GGA-PBE predicts that neutral O in an interstitial position (Oᵢ) in Pd₃Al₂ [I4/mmm, No. 139] (Al-rich limit, 25-atom supercell) has a formation energy of -1.49 eV.
PET-MAD-S 1.6 (machine-learned potential) gives neutral H in an interstitial position (Hᵢ) in MoWN₂ [P6₃/mmc, No. 194] (32-atom simulation cell, with respect to the elemental phases) a formation energy of 1.67 eV.
LDA gives a neutral Cu interstitial in ScAlN2 [P3m1] (36-atom cell, from the pure elements) (remark: doubtful: it includes the strain energy of another functional's geometry) a formation energy of 3.66 eV.
r²SCAN gives a neutral Sb-on-As antisite in B2AlAsSb2 [P3m1] (24-atom cell, from the pure elements) (remark: doubtful: it includes the strain energy of another functional's geometry) a formation energy of 1.59 eV.
PET-OMat-S (machine-learned potential) gives neutral interstitial As (Asᵢ) in Ga₃PAs₂ [P3m1, No. 156] (36-atom simulation cell, with respect to the elemental phases) a formation energy of 3.13 eV.
LDA predicts that a neutral Mg monovacancy (V_Mg) (site 2 of 2) in ZnMg₃O₄ [R3̄m, No. 166] (32-atom simulation cell, with respect to the elemental phases) (remark: doubtful: it includes the strain energy of another functional's geometry) has a formation energy of 8.54 eV.
WC gives a neutral Si antisite on the Zr site (Si_Zr) (site 1 of 2) in Zr₂GeSiO₈ [I4̄, No. 82] (24-atom simulation cell, with respect to the elemental phases) (remark: doubtful: it includes the strain energy of another functional's geometry) a formation energy of 6.84 eV.
GGA-PBE gives a neutral C monovacancy (V_C) in 2H-SiC (Si-rich limit, 36-atom supercell) a formation energy of 4.20 eV.
GGA-PBE predicts that a neutral Si antisite on the Fe site (Si_Fe) in epsilon-FeSi [P2₁3, No. 198] (Si-rich limit, 32-atom supercell) has a formation energy of 0.66 eV.
PET-OMat-S (machine-learned potential) gives a neutral S vacancy (site 2 of 3) in Zr2S3Se [P3m1] (24-atom cell, from the pure elements) (remark: doubtful: it includes the strain energy of another functional's geometry) a formation energy of 1.91 eV.
MACE-MPA-0 (machine-learned potential) predicts that a neutral Se antisite on the Te site (Se_Te) in NbSeTe [P6̄m2, No. 187] (24-atom simulation cell, with respect to the elemental phases) (remark: doubtful: it includes the strain energy of another functional's geometry) has a formation energy of -0.80 eV.
r²SCAN predicts that a neutral Ti antisite on the Nb site (Ti_Nb) in NbTi₅ [P6/mmm, No. 191] (Ti-rich limit, 36-atom supercell) has a formation energy of -0.02 eV.
LDA predicts that a neutral W antisite on the Ti site (W_Ti) in TiWSe₂Te₂ [P6̄m2, No. 187] (24-atom simulation cell, with respect to the elemental phases) (remark: doubtful: it includes the strain energy of another functional's geometry) has a formation energy of 1.97 eV.
GGA-PBE predicts that neutral N in an interstitial position (Nᵢ) in Au₇Cu [Fm3̄m, No. 225] (Au-rich limit, 32-atom supercell) has a formation energy of 3.21 eV.
PET-OMat-S (machine-learned potential) predicts that a neutral Zn antisite on the Te site (Zn_Te) in Zn₃SSeTe [P3m1, No. 156] (24-atom simulation cell, with respect to the elemental phases) has a formation energy of 2.77 eV.
GGA-PBEsol gives a neutral Al monovacancy (V_Al) (2-fold site) in Al₉AuCoCa [P6̄m2, No. 187] (24-atom simulation cell, with respect to the elemental phases) a formation energy of 0.76 eV.